Calculated properties

Crystal; Space group; Functional; Lightness (L*); a* (CIELAB colour); b* coordinate in CIELAB colour space; C*
MgHfNi2; #123; DFT (r2SCAN); 70; 3; -1; 3
NiSn4; #68; DFT (r2SCAN); 88; 2; 0.00; 2
YScCu2Ge2; P-3m1; DFT (r2SCAN); 75; 2; 10; 11
RuRh2Pt; R-3m; DFT (r2SCAN); 91; 0.00; 3; 3
Ti2TaRh; #123; DFT (r2SCAN); 79; 1; 7; 7
FeCo4; C2/m; DFT (r2SCAN); 77; 0.00; -3; 3
NiPtSi; #62; DFT (r2SCAN); 81; 1; 10; 10
Ta3S4; #176; DFT (r2SCAN); 70; 2; -1; 2
Y2Rh5B2Sb; #127; DFT (r2SCAN); 74; 0.00; 0.00; 0.00
CaB12; #225; DFT (r2SCAN); 66; 2; 1; 2
Sc2Ag4Zn5; #69; DFT (r2SCAN); 81; 3; 7; 7
Sr2Mg6RhIr; #225; DFT (r2SCAN); 71; 0.00; -5; 5
ordered SrIn1.5Ga2.5; #115; DFT (r2SCAN); 81; 3; -3; 4
ScHfNb; #129; DFT (r2SCAN); 76; 2; 4; 5
CoPt7; #225; DFT (r2SCAN); 88; 0.00; 3; 3
CuAlTiS4; #74; DFT (r2SCAN); 59; 9; 6; 10
Y2CuSi3; #69; DFT (r2SCAN); 79; -3; 11; 11
MgRuSn; #107; DFT (r2SCAN); 79; -2; 5; 5
Sc4GeSiC; Cmcm; DFT (r2SCAN); 75; -2; 6; 6
Sc2Pd9Au; P4/mmm; DFT (r2SCAN); 80; -6; -3; 7
Y4GeS3; #139; DFT (r2SCAN); 60; -5; 0.00; 5
NiCu7; #225; DFT (r2SCAN); 86; 0.00; 7; 7
Sc2ZrTiO; #123; DFT (r2SCAN); 77; 0.00; 3; 3
Pd9SnBi2; #123; DFT (r2SCAN); 85; 1; 1; 1